First-principles data

- Al6WO12 (R-3, no. 148): r2SCAN meta-GGA (remark: doubtful) electron effective mass 6.51 m_0
- SrTiF6 (Fm-3m): SevenNet-0 (machine-learned potential) (remark: without LO-TO splitting) highest phonon wavenumber at q = 0 (without LO–TO splitting) 621 cm^-1
- hexagonal GeSb4Te7: DFT-LDA (remark: without LO-TO splitting) highest phonon wavenumber at q = 0 (without LO–TO splitting) 172 cm^-1
- AlBN2 (Pm, no. 6), 2.5 GPa: r²SCAN+rVV10 unit cell dimension a 3.097 Å, cell parameter along the b axis 2.772 Å, c 4.339 Å, calculated density 2.977 g/cc, mean distance to the closest neighbouring atom 1.528 Å, minimum distance from Al to its nearest neighbors 1.765 Å
- Hf2SiGeO8 (C222, no. 21): SevenNet-l3i5+D3(BJ) (machine-learned potential) B_0 200 GPa
- BaIr3B2 (P6/mmm, no. 191): LDA (VWN) electronic DOS in a window of about ±0.2 eV centered on the Fermi energy 0.203 states/eV per atom
- Pt2CdCu (P4mm, no. 99): r2SCAN meta-GGA (remark: doubtful) ρ_ph(300 K) in the ab plane 5.785 μΩ·cm, phonon-limited resistivity along the c axis at room temperature 8.496 μΩ·cm, electronic MFP λ_e (T = 300 K) 14.12 nm
- Sc2InN3 (C2/m, no. 12): PET-OMAD-S (machine-learned potential) volume 12 Å³/atom
- YPtAu2 (I4/mmm): MACE-MPA-0 (machine-learned potential) enthalpy of formation -0.8 eV/atom
- Cd2Sc3InO8 (R-3m, no. 166), under biaxial strain of -1.2% in the (0001) plane: r²SCAN+D3(BJ) strain-induced change in total energy 3.247 meV per atom, average in-plane stress (tensile positive) -3.335 GPa
- Cd2HgZn3Te6 (P3m1, no. 156): r2SCAN meta-GGA enthalpy of formation -0.5 eV/atom
- Zr3GeO8 (P-43m, no. 215): mBJ electron effective mass 3.46 m_0